Cu₂AuTaTe₄ (#111) | r2SCANh | formation energy -0.36 eV per atom
KBa₃Ti₄H₄O₈ (#123) | SCAN | formation energy -2.40 eV per atom
MnNbBO₅ (#2) | r2SCAN+U | formation energy -2.63 eV per atom
Ge₂Te₃ (#193), spin-unpolarized | r2SCAN+rVV10 | formation energy -0.02 eV per atom
La₂GaAlO₆ (#148) | r2SCAN meta-GGA | formation energy -3.29 eV per atom
CaNi₂As₂ (#139) | DFT (PBEsol) | formation energy -0.71 eV per atom
LiIn₃Se₄ (#221) | r2SCAN meta-GGA | formation energy -0.77 eV per atom
HeB₁₂ (#166) | r2SCAN meta-GGA | formation energy 0.12 eV per atom